{"formula": "ScIrRu2 intermetallic", "sg": "P4/mmm", "xc": "MACE-MPA-0 (machine-learned potential)", "B0 [GPa]": 207}
{"formula": "strontium hexafluoroaurate (SrAu2F12)", "sg": "P-4m2", "xc": "rev-vdW-DF2", "remark": "doubtful", "hole effective mass (harmonic mean over directions) [m_0]": 4.211}
{"formula": "FeCoZn intermetallic", "sg": "P6_3/mmc", "xc": "PET-OMat-S (machine-learned potential)", "min. optical phonon freq. at Γ (imag. as negative) [cm⁻¹]": -110.7}
{"formula": "cubic perovskite SrTaO3", "sg": "Pm-3m", "case": "+3% biaxial strain in the (110) plane", "xc": "v2-sregTM", "calculated band gap Eg [eV]": 0.00}